When an O vacancy defect (VO) in orthorhombic Sn2Sr3O7 (space group Cmcm) (4c position, (x, y, z) = (0, 0.68, 0.25), growth chemical potentials minimizing the defect's E_form) is calculated with r2SCAN with HSE06 band edges (remark: further charges may be stable; The perfect crystal gains by a distortion that a defect or a carrier set off in another calculation, so it is probably unstable at 0 K, and these numbers are for the undistorted form), the formation energy with the Fermi level at midgap is -0.21 eV.
When Hf on Zr's site in ZrS2 (space group R-3m) (in the growth that favours it most) is calculated with r2SCAN+rVV10 with HSE06 band edges, the formation energy with the Fermi level at midgap is 0.00 eV.
When Ca on Sr's site in SrCa2O3 (space group P-3m1) (in the growth that favours it most) is calculated with r2SCAN with HSE06 band edges, the formation energy with the Fermi level at midgap is -0.03 eV.
We ran r2SCAN with HSE06 band edges on substitutional Ca on the K site (CaK) in α-potassium bifluoride (space group I4/mcm) (at the chemical potential limit most favorable to the defect) (remark: further charges may be stable) and found that its formation energy with the Fermi level at midgap is 0.48 eV.
We ran r2SCAN with HSE06 band edges on Se vacancy in Ag2CdSiSe2S2 (space group C2) (in the growth that favours it most) and found that its formation energy with the Fermi level at midgap is 2.08 eV.
When a Se vacancy defect (VSe) in orthorhombic Cd2HgSeS2 (space group Cmc2_1) (at the chemical potential limit most favorable to the defect) is calculated with r2SCAN+rVV10 with HSE06 band edges (remark: further charges may be stable), the formation energy with the Fermi level at midgap is 1.31 eV.
We ran r2SCAN with HSE06 band edges on N on O's site in PtIn6Ge2O9 (space group Fm-3m) (site 32f at 0.35 0.35 0.35, in the growth that favours it most) and found that its formation energy with the Fermi level at midgap is 1.36 eV.
We ran r2SCAN+rVV10 with HSE06 band edges on substitutional Pm on the Bi site (PmBi) in monoclinic BiSb3Te6 (space group Cm) (at the chemical potential limit most favorable to the defect) and found that its formation energy with the Fermi level at midgap is 0.75 eV.
When substitutional Mg on the La site (MgLa) in tetragonal La4Si2O7Se3 (space group I4_1/amd) (Wyckoff site 16h, x = 0, y = 0.01, z = 0.33, growth conditions giving the lowest defect formation energy) is calculated with r2SCAN with HSE06 band edges, the formation energy with the Fermi level at midgap is 0.86 eV.
We ran r2SCAN with HSE06 band edges on Zr on Y's site in YBiO4 (space group P2/c) (in equilibrium with the phases into which the crystal would decompose) (remark: further charges may be stable) and found that its formation energy with the Fermi level at midgap is -0.32 eV.
We ran r2SCAN with HSE06 band edges on Li on Ca's site in CaZnO2 (space group Pna21) (in the growth that favours it most) (remark: further charges may be stable) and found that its formation energy with the Fermi level at midgap is 0.05 eV.
When F on Te's site in Cu2Al2Te3Se (space group C2) (site 2a at 0 0.74 0, in the growth that favours it most) is calculated with r2SCAN+rVV10 with HSE06 band edges, the formation energy with the Fermi level at midgap is 2.69 eV.
When Si on the Cu site (SiCu) in wurtz-stannite CdCu2SiSe4 (at the chemical potential limit most favorable to the defect) is calculated with r2SCAN with HSE06 band edges (remark: further charges may be stable), the formation energy with the Fermi level at midgap is 2.54 eV.
We ran r2SCAN+rVV10 with HSE06 band edges on As vacancy in Hg2GeSiAs4 (space group I-4) (in the growth that favours it most) (remark: further charges may be stable) and found that its formation energy with the Fermi level at midgap is 1.48 eV.
When substitutional Zr on the Lu site (ZrLu) in monoclinic WLu2O6 (space group P2/c) (4g (0.3, 0.32, 0.92), in the defect's most favourable growth limit) is calculated with r2SCAN with HSE06 band edges (remark: further charges may be stable), the formation energy with the Fermi level at midgap is -1.23 eV.
When a Ba vacancy defect (VBa) in orthorhombic barium titanate (BaTiO3) (space group C222_1) (8c position, (x, y, z) = (0.01, 0.33, 0.1), growth chemical potentials minimizing the defect's E_form) is calculated with r2SCAN with HSE06 band edges, the formation energy with the Fermi level at midgap is 1.42 eV.